Simulation summary

When the gas-phase reaction NH3 + SiF(OSiH3)3 → HF + Si(NH2)(OSiH3)3 (second reactant: a molecular model of a fluoride; surface modeled: silica) is calculated with r2SCAN-D4//ωB97X-D3(BJ) (remark: not checked against measurements; the saddle lies below the separated products), the ΔH‡ (298 K, singlet path, vs. separated reactants) is 83.1 kJ/mol.

When the gas-phase silylation CuCl + SiHCl3 → Cu(SiCl3) + HCl is calculated with ωB97M-V//ωB97X-D3(BJ) (remark: not checked against measurements), the ΔH‡ (298 K, singlet path, vs. separated reactants) is 85.8 kJ/mol.

We ran ωB97M(2)//PBE0-D3(BJ) on the gas-phase reaction Rh(thd)(cod) + H2 → RhH(cod) + Hthd (cod: 1,5-cyclooctadiene, thd: 2,2,6,6-tetramethyl-3,5-heptanedionato) (remark: not checked against measurements; the saddle lies below the separated products; oxidative addition wasn't searched) and found that its Δ‡H (one step, 298 K, from separated reactants) is 120.0 kJ/mol.

When the gas-phase reaction SnMe3(NHiPr) → SnMe3(NH2) + propene is calculated with ωB97M(2)//PBE0-D3(BJ) (remark: not checked against measurements), the single-step enthalpy barrier at 298 K is 267.1 kJ/mol.

We ran optB88-vdW//PBE0-D3(BJ) on the gas-phase reaction Al(CH3)2I → Al(CH2)I + CH4 (remark: the same calculation in ωB97M-V missed its lab check on main-group barriers) and found that its single-step activation enthalpy at 298 K is 304.1 kJ/mol.

We ran PBE0-D3(BJ) on the gas-phase reaction SnCl4 + H2O → SnCl3(OH) + HCl (remark: not checked against measurements; the saddle lies below the separated products; the barrier from the reactants' complex may be much higher) and found that its Δ‡H (one step, 298 K, from separated reactants) is 55.9 kJ/mol and its ΔS‡ (298 K, 1 bar), one step, relative to separated reactants is -129 J/(mol K).

We ran CCSD(T)//PBE0-D3(BJ) on the gas-phase reaction Te(iPr)2 + HF → Te(iPr)F + C3H8 (remark: not checked against measurements; the barrier from the reactants' complex may be much higher) and found that its Δ‡H (one step, 298 K, from separated reactants) is 225.4 kJ/mol.

We ran PBE0-D3(BJ)//ωB97X-D3(BJ) on the gas-phase abstraction HfCl4 + CH3 → HfCl3 + CH3Cl (remark: the same calculation in ωB97M-V missed its lab check on activation energies; the saddle lies below the separated products; strong spin-orbit coupling is left out) and found that its doublet TS enthalpy relative to isolated reactants (T = 298 K) is 102.8 kJ/mol.

When the protolytic ligand substitution of RhCl(CO)2(g) with CH3CH(CH3)OH(g) that produces Rh(CH3CH(CH3)O)(CO)2(g) and releases HCl(g) is calculated with PW6B95-D3(BJ)//ωB97X-D3(BJ) (remark: the same calculation in ωB97M-V missed its lab check on activation energies; the saddle lies below the separated products), the ΔH‡ (298 K, singlet path, vs. separated reactants) is 28.8 kJ/mol.

When the gas-phase reaction Ni(acac)2 → Ni(acac)(CH3) + CH3C(O)CHCO (acac: acetylacetonate) is calculated with ωB97M(2)//PBE0-D3(BJ) (remark: the same calculation in ωB97M-V missed its lab check on main-group barriers; the saddle lies below the separated products; a ground state's spin is unsure; a bond opens before this saddle, over an unknown barrier; the products need a change of spin), the single-step activation enthalpy at 298 K is 172.6 kJ/mol.

When the gas-phase reaction HfCp2Cl2 + cyclo[NHSiH2NHSiH2] → Hf(cyclo[NSiH2NHSiH2])CpCl2 + CpH (second reactant: a molecular model of a silazane ring of two Si; surface modeled: silicon nitride) is calculated with r2SCAN-D4//ωB97X-D3(BJ) (remark: not checked against measurements; a structure keeps a stray imaginary mode), the ΔH‡ (298 K, singlet path, vs. separated reactants) is 100.4 kJ/mol.

When the gas-phase reaction HfCl3(NiPr2) → HfCl3(NHiPr) + propene is calculated with ωB97M-V//PBE0-D3(BJ) (remark: not checked against measurements), the single-step enthalpy barrier at 298 K is 283.5 kJ/mol, the ΔG‡ (298 K, 1 bar), one step is 278 kJ/mol, the ΔG‡ (500 K, 1 bar), one step is 275 kJ/mol and the ΔG‡ (700 K, 1 bar), one step is 272 kJ/mol.